Simulation summary

At the mBEEF level, AuAlS2 (gold aluminum sulfide) (space group P2/c, monoclinic) (remark: doubtful: it includes the strain energy of another functional's geometry) shows a ΔE_f of -0.77 eV per atom. According to PBEsol+D3(BJ), Cs2MgI4 (cesium magnesium iodide) (space group I4/mmm, tetragonal) has a ΔE_f of -1.88 eV per atom. At the DFT-r2SCAN level, Sn2Ge3Se2S3 (space group Cm) shows a ΔE_f of -0.25 eV per atom. According to PET-MAD-S 1.6 (machine-learned potential), Hf2CSe (space group R-3m, rhombohedral) has a ΔE_f of -1.28 eV per atom. At the DFT-PBEsol level, MgH4O2Br2 (space group C2/m, monoclinic) shows a ΔE_f of -1.33 eV per atom. According to DFT-HSE06, KRuF6 (potassium ruthenium fluoride) (space group P312, trigonal) has a ΔE_f of -2.27 eV per atom. According to r2SCAN+SOC, ZrMo4VN6 (space group R3) has a ΔE_f of -0.70 eV per atom. According to DFT (LDA), K2HfRuO6 (potassium hafnium ruthenium oxide) (space group Fm-3m, cubic) (remark: doubtful: it includes the strain energy of another functional's geometry) has a ΔE_f of -2.30 eV per atom. At the TM level, TiGe (space group P63/mmc) shows a ΔE_f of -0.49 eV per atom. According to DFT-PBEsol, SrPd2Si2 (strontium palladium silicide) (space group I4/mmm, tetragonal) has a ΔE_f of -0.80 eV per atom. According to DFT-HSE06, Sc4Zn3Si (scandium zinc silicide) (space group R-3m, rhombohedral) (remark: doubtful: it includes the strain energy of another functional's geometry) has a ΔE_f of -0.48 eV per atom. According to DFT-PBEsol, scheelite ZrGeO4 has a ΔE_f of -2.65 eV per atom.